Computed values

## P-4m2 phase of InAlP2 with beryllium substituted for 3.12% of its aluminum atoms (3.4×10²⁰ dopants per cm³), long-range-ordered alloy, regularly spaced neutral dopants, constrained to the pristine r2SCAN cell, no SO coupling
TASK on r2SCAN geometries results
remark: not checked against measurements
separation above the conduction band edge of the valley at 0.21 of the way from Γ to Z, undoped host: 0.109 eV
shift on doping of the conduction valley located 0.21 of the way from Γ to Z relative to the conduction band minimum: -0.008 eV
energy of the R-point conduction-band valley above the conduction-band minimum (undoped host): 0.103 eV
doped-minus-undoped energy of the conduction valley at R relative to the conduction band edge: -0.019 eV